Simulation summary

DFT (r2SCAN) run on hexagonal GaAsO3 (space group P6_322) finished: formation energy = -1.65 eV per atom